β-RuP4 (P-1) by PBE → computed energy gap 1.08 eV; vs observed: band gap = 0.64 eV (h, triclinic, powder, 400 to 550 K, thermal gap, twice the resistivity activation energy, resistivity vs temperature)
cubic cobalt (Fm-3m, No. 225), (111) surface, slab thickness = 6.0 Å by WC → vacuum work function 3.87 eV; vs observed: Co (fcc, Fm-3m): work function = 5 eV